Task: estimate the RPBE result for a solute H atom at the [11̄0] symmetric tilt CSL boundary Σ19(331) in FCC Cu (one solute atom per 1.11 nm²) (remark: the same calculation in r2SCAN missed its lab check).
Answer: ΔE_seg for the lowest-energy segregation site, bulk Cu interstitial reference (negative = attractive) -0.20 eV